Simulation summary

CaRh3B2 in P6/mmm, T/K = 300
functional: r²SCAN
remark: metallic, and in good metals electrons carry most of the heat; the lattice part leaves out scattering by electrons, so may be too high
electronic thermal conductivity κ_e at 300 K estimated using the Wiedemann-Franz law: 78 W/(m·K)
a-axis phonon thermal conductivity κ_ph: 11 W/(m·K)
phonon thermal conductivity along b: 11 W/(m·K)
c-axis lattice thermal conductivity: 30 W/(m·K)

AlB2-type MnB2, T/K = 300
functional: r²SCAN
remark: metallic, and in good metals electrons carry most of the heat; the lattice part leaves out scattering by electrons, so may be too high
electronic contribution to the thermal conductivity (WF law, PBEsol, 300 K): 27 W/(m·K)
a-axis phonon thermal conductivity κ_ph: 90 W/(m·K)
phonon thermal conductivity along b: 90 W/(m·K)
c-axis lattice thermal conductivity: 61 W/(m·K)
observed: thermal conductivity = 10.2 W/(m K)

Ni4Ge3Si in P2_1/m, T/K = 300
functional: r²SCAN
remark: metallic, and in good metals electrons carry most of the heat; the lattice part leaves out scattering by electrons, so may be too high
electronic contribution to the thermal conductivity (WF law, PBEsol, 300 K): 69 W/(m·K)
a-axis phonon thermal conductivity κ_ph: 7.0 W/(m·K)
phonon thermal conductivity along b: 5.8 W/(m·K)
c-axis lattice thermal conductivity: 5.5 W/(m·K)

hcp Ag in P6_3/mmc, T/K = 300
functional: r²SCAN
remark: metallic, and in good metals electrons carry most of the heat; the lattice part leaves out scattering by electrons, so may be too high
electronic thermal conductivity κ_e at 300 K estimated using the Wiedemann-Franz law: 380 W/(m·K)
a-axis phonon thermal conductivity κ_ph: 3.4 W/(m·K)
phonon thermal conductivity along b: 3.4 W/(m·K)
c-axis lattice thermal conductivity: 3.1 W/(m·K)
observed: Ag (Fm-3m): thermal conductivity = 419 W/(m K) (266 to 373 K), thermal conductivity = 412 W/(m K) (293 K)

Ba2Nb5O9 in P4/mmm, T/K = 300
functional: r²SCAN
remark: metallic, and in good metals electrons carry most of the heat; the lattice part leaves out scattering by electrons, so may be too high
electronic thermal conductivity κ_e at 300 K estimated using the Wiedemann-Franz law: 31 W/(m·K)
a-axis phonon thermal conductivity κ_ph: 11 W/(m·K)
phonon thermal conductivity along b: 11 W/(m·K)
c-axis lattice thermal conductivity: 6.0 W/(m·K)

413 MAX phase AlTi4N3, T/K = 300
functional: r²SCAN
remark: metallic, and in good metals electrons carry most of the heat; the lattice part leaves out scattering by electrons, so may be too high
electronic thermal conductivity κ_e at 300 K estimated using the Wiedemann-Franz law: 16 W/(m·K)
κ_ph: 32 W/(m·K)
κ_lat without phonon-isotope scattering: 34 W/(m·K)
phonon thermal conductivity for a grain size of 100 nm: 19 W/(m·K)
lattice thermal diffusivity (D_lat): 12 mm²/s
constant-volume heat capacity: 2.76 MJ/(m³ K)
heat-capacity-weighted phonon–phonon linewidth in per cent of frequency: 0.48
observed: thermal conductivity = 12 W/(m K) (ceramic)

Hf5Si3 in P63/mcm, at 300 K
functional: r²SCAN
remark: metallic, and in good metals electrons carry most of the heat; the lattice part leaves out scattering by electrons, so may be too high
electronic thermal conductivity κ_e at 300 K estimated using the Wiedemann-Franz law: 20 W/(m·K)
κ_ph: 18 W/(m·K)
κ_lat without phonon-isotope scattering: 19 W/(m·K)
phonon thermal conductivity for a grain size of 100 nm: 8.5 W/(m·K)
lattice thermal diffusivity (D_lat): 8.8 mm²/s
constant-volume heat capacity: 2.07 MJ/(m³ K)
heat-capacity-weighted phonon–phonon linewidth in per cent of frequency: 0.75

VPd2 in Immm, T/K = 300
functional: r²SCAN
remark: metallic, and in good metals electrons carry most of the heat; the lattice part leaves out scattering by electrons, so may be too high
electronic thermal conductivity κ_e at 300 K estimated using the Wiedemann-Franz law: 45 W/(m·K)
a-axis phonon thermal conductivity κ_ph: 15 W/(m·K)
phonon thermal conductivity along b: 8.8 W/(m·K)
c-axis lattice thermal conductivity: 6.7 W/(m·K)

Nb5Ge3 in I4/mcm, at 300 K
functional: r²SCAN
remark: metallic, and in good metals electrons carry most of the heat; the lattice part leaves out scattering by electrons, so may be too high
electronic thermal conductivity κ_e at 300 K estimated using the Wiedemann-Franz law: 21 W/(m·K)
a-axis phonon thermal conductivity κ_ph: 13 W/(m·K)
phonon thermal conductivity along b: 13 W/(m·K)
c-axis lattice thermal conductivity: 10 W/(m·K)

ω-Zr in P6/mmm, T/K = 300
functional: r²SCAN
remark: metallic, and in good metals electrons carry most of the heat; the lattice part leaves out scattering by electrons, so may be too high
electronic thermal conductivity κ_e at 300 K estimated using the Wiedemann-Franz law: 18 W/(m·K)
κ_ph: 11 W/(m·K)
κ_lat without phonon-isotope scattering: 13 W/(m·K)
phonon thermal conductivity for a grain size of 100 nm: 8.3 W/(m·K)
lattice thermal diffusivity (D_lat): 6.6 mm²/s
constant-volume heat capacity: 1.73 MJ/(m³ K)
heat-capacity-weighted phonon–phonon linewidth in per cent of frequency: 1.3
observed: Zr (hcp, P63/mmc): thermal conductivity = 22.6 W/(m K)

Ti2InN MAX phase, T/K = 300
functional: r²SCAN
remark: metallic, and in good metals electrons carry most of the heat; the lattice part leaves out scattering by electrons, so may be too high
electronic thermal conductivity κ_e at 300 K estimated using the Wiedemann-Franz law: 22 W/(m·K)
a-axis phonon thermal conductivity κ_ph: 24 W/(m·K)
phonon thermal conductivity along b: 24 W/(m·K)
c-axis lattice thermal conductivity: 8.8 W/(m·K)

Pd5Al3 in Pbam, T/K = 300
functional: r²SCAN
remark: metallic, and in good metals electrons carry most of the heat; the lattice part leaves out scattering by electrons, so may be too high
electronic thermal conductivity κ_e at 300 K estimated using the Wiedemann-Franz law: 33 W/(m·K)
κ_ph: 2.9 W/(m·K)
κ_lat without phonon-isotope scattering: 3.0 W/(m·K)
phonon thermal conductivity for a grain size of 100 nm: 2.4 W/(m·K)
lattice thermal diffusivity (D_lat): 1.1 mm²/s
constant-volume heat capacity: 2.70 MJ/(m³ K)
heat-capacity-weighted phonon–phonon linewidth in per cent of frequency: 2.4

Hf2Te in C2/m, T/K = 300
functional: r²SCAN
remark: metallic, and in good metals electrons carry most of the heat; the lattice part leaves out scattering by electrons, so may be too high
electronic thermal conductivity κ_e at 300 K estimated using the Wiedemann-Franz law: 6.3 W/(m·K)
κ_ph: 3.2 W/(m·K)
κ_lat without phonon-isotope scattering: 3.3 W/(m·K)
phonon thermal conductivity for a grain size of 100 nm: 2.2 W/(m·K)
lattice thermal diffusivity (D_lat): 1.9 mm²/s
constant-volume heat capacity: 1.67 MJ/(m³ K)
heat-capacity-weighted phonon–phonon linewidth in per cent of frequency: 0.74

Sr2Pd2In in C2/c, at 300 K
functional: r²SCAN
remark: metallic, and in good metals electrons carry most of the heat; the lattice part leaves out scattering by electrons, so may be too high
electronic thermal conductivity κ_e at 300 K estimated using the Wiedemann-Franz law: 27 W/(m·K)
κ_ph: 2.1 W/(m·K)
κ_lat without phonon-isotope scattering: 2.1 W/(m·K)
phonon thermal conductivity for a grain size of 100 nm: 1.6 W/(m·K)
lattice thermal diffusivity (D_lat): 1.3 mm²/s
constant-volume heat capacity: 1.58 MJ/(m³ K)
heat-capacity-weighted phonon–phonon linewidth in per cent of frequency: 1.5

In3SnO6 in R-3, T/K = 300
functional: r²SCAN
remark: metallic, and in good metals electrons carry most of the heat; the lattice part leaves out scattering by electrons, so may be too high
electronic thermal conductivity κ_e at 300 K estimated using the Wiedemann-Franz law: 44 W/(m·K)
a-axis phonon thermal conductivity κ_ph: 4.8 W/(m·K)
phonon thermal conductivity along b: 4.8 W/(m·K)
c-axis lattice thermal conductivity: 4.0 W/(m·K)

Y5Ge3 in P6_3/mcm, T/K = 300
functional: r²SCAN
remark: metallic, and in good metals electrons carry most of the heat; the lattice part leaves out scattering by electrons, so may be too high
electronic thermal conductivity κ_e at 300 K estimated using the Wiedemann-Franz law: 5.9 W/(m·K)
κ_ph: 3.8 W/(m·K)
κ_lat without phonon-isotope scattering: 3.9 W/(m·K)
phonon thermal conductivity for a grain size of 100 nm: 2.8 W/(m·K)
lattice thermal diffusivity (D_lat): 2.4 mm²/s
constant-volume heat capacity: 1.58 MJ/(m³ K)
heat-capacity-weighted phonon–phonon linewidth in per cent of frequency: 0.92